Simulation summary

| crystal | case | functional | remark | s-electron gain inside the atomic sphere vs. the same atom with no defect |
|---|---|---|---|---|
| amorphous Ga-Zn oxide (Ga:Zn = 5:1) | Ga atom (with a share of the trapped electrons; neighbours O at 1.92, 1.93 and 1.96 Å; nearest metal Ga at 2.39 Å; 3.39 Å from the defect) at interstitial H (charge -1; as a hydroxyl; nearest metals Ga at 2.5 Å, Ga at 2.5 Å, Ga at 2.5 Å, Zn at 2.6 Å and Ga at 3.2 Å) | r²SCAN | a learned potential made the glass; metals trap two of the electrons | 0.14 |
| amorphous Ga-Zn oxide (Ga:Zn = 1:1) | Ga atom (with a share of the trapped electrons; neighbours O at 1.87, 1.90 and 1.93 Å; nearest metal Ga at 2.71 Å; 1.58 Å from the defect) at an O vacancy (charge 0; the missing O was bonded to 2 Ga and 1 Zn; nearest metals Ga at 1.2 Å, Ga at 1.6 Å, Zn at 2.1 Å, Zn at 2.8 Å and Ga at 3.2 Å) | r²SCAN | a learned potential made the glass | 0.08 |